{"formula": "rhombohedral Nb₃Ti₂Mo₂ intermetallic", "sg": "R-3m", "xc": "HISS", "density of states within about 0.2 eV of the Fermi level [states/eV per atom]": 0.752}
{"formula": "NbW7", "sg": "P4/mmm", "case": "+3.6% uniaxial strain along [110]", "xc": "r²SCAN", "density of states within about 0.2 eV of the Fermi level [states/eV per atom]": 0.351, "energy relative to the unstrained cell [meV/atom]": 26.09, "uniaxial stress, positive in tension [GPa]": 13.81}
{"formula": "tetragonal ordered GaTe₀.₅S₀.₅", "sg": "P4/mmm", "case": "at 3 gigapascals", "xc": "LDA", "remark": "doubtful", "density of states within about 0.2 eV of the Fermi level [states/eV per atom]": 0.341}
{"formula": "tetragonal lanthanum hafnium rhodium germanide (La₂HfRh₄Ge₃)", "sg": "P-4m2", "case": "biaxially strained by -1% in the (100) plane", "xc": "r²SCAN", "density of states within about 0.2 eV of the Fermi level [states/eV per atom]": 0.482, "energy relative to the unstrained cell [meV/atom]": 2.463, "mean in-plane stress, positive in tension [GPa]": -1.937}
{"formula": "orthorhombic vanadium chromium indium boride (VCr₂InB₄)", "sg": "Pmmm", "xc": "PBEsol", "density of states within about 0.2 eV of the Fermi level [states/eV per atom]": 0.516}
{"formula": "ZrTi2N3", "sg": "I4/mmm", "case": "-0.75% uniaxial strain along [110]", "xc": "MVS", "density of states within about 0.2 eV of the Fermi level [states/eV per atom]": 0.374}
{"formula": "trigonal titanium oxide (Ti₆O)", "sg": "P-31m", "case": "uniaxial [0001] strain of +2%, laterally clamped", "xc": "optB86b-vdW", "density of states within about 0.2 eV of the Fermi level [states/eV per atom]": 0.828}
{"formula": "tetragonal vanadium nickel sulfide (VNi₄S₄)", "sg": "I-42m", "xc": "r²SCAN", "density of states within about 0.2 eV of the Fermi level [states/eV per atom]": 1.022}
{"formula": "TiZnAl", "sg": "P63/mmc", "case": "+2% uniaxial strain along [1-100]", "xc": "HSE06", "remark": "doubtful", "density of states within about 0.2 eV of the Fermi level [states/eV per atom]": 0.203}
{"formula": "tetragonal titanium molybdenum nitride (TiMoN)", "sg": "I4₁md", "case": "+2% uniaxial strain parallel to [110]", "xc": "r²SCAN", "density of states within about 0.2 eV of the Fermi level [states/eV per atom]": 0.694, "energy relative to the unstrained cell [meV/atom]": 4.297, "uniaxial stress, positive in tension [GPa]": 5.897}
{"formula": "orthorhombic tungsten boride (W₃B₄)", "sg": "Immm", "xc": "r2SCAN-L", "density of states within about 0.2 eV of the Fermi level [states/eV per atom]": 0.379}
{"formula": "tetragonal Ta₄Au intermetallic", "sg": "I4/m", "xc": "r²SCAN", "density of states within about 0.2 eV of the Fermi level [states/eV per atom]": 0.822}
{"formula": "hexagonal Ti₄InN₂S", "sg": "P-6m2", "case": "biaxially strained by +2.4% in the (11-20) plane", "xc": "WC", "density of states within about 0.2 eV of the Fermi level [states/eV per atom]": 0.552}
{"formula": "W2CoNiSi2", "sg": "R-3m", "xc": "AM05", "density of states within about 0.2 eV of the Fermi level [states/eV per atom]": 0.752}
{"formula": "cubic WCo₇ intermetallic", "sg": "Fm-3m", "case": "biaxially strained by +2% in the (001) plane", "xc": "PBEsol", "density of states within about 0.2 eV of the Fermi level [states/eV per atom]": 1.017, "spin polarisation near the Fermi level [%]": -50.87, "largest spin moment on one atom [μB]": 1.831, "magnetocrystalline anisotropy (positive for an easy axis) [meV/atom]": -0.059, "magnetocrystalline anisotropy per volume (positive for an easy axis) [MJ/m³]": -0.856, "orbital moment of the most magnetic element [μB]": 0.050}
{"formula": "ZnNi5", "sg": "Cmmm", "xc": "r²SCAN", "density of states within about 0.2 eV of the Fermi level [states/eV per atom]": 0.948, "spin polarisation near the Fermi level [%]": -61.16, "largest spin moment on one atom [μB]": 0.618}